crystal & case & functional & remark & Arrhenius activation energy of the reaction from the adsorbed state (400 °C) [eV] & log10 of the prefactor of the reaction from the adsorbed state in s⁻¹ (400 °C) & log10 of the rate constant of the reaction from the adsorbed state in s⁻¹ (400 °C) & log10 of the reverse rate constant in s⁻¹ (400 °C) & log10 of the reaction probability per collision (400 °C) \\
\hline
amorphous SiO2 with 4.1 OH per nm² & reaction O-[C5H13O2Si]* + MoOCl4 → O-MoOCl3* + [C5H13O2Si]Cl at a full inhibitor layer of trimethoxy(propyl)silane (bound by Si(nPr)(OMe)3 + H* → SiC5H13O2* + CH4O; 2.8 per nm²), 1.45 nm² cell, gas at 10 Pa & transition-state theory on r2SCAN+rVV10 & not checked against measurements; one patch of a glass that a learned potential made; the slab has a lower form; with estimated vibrations & 1.84 & 11.7 & -2.1 & 2.7 & -15.7 \\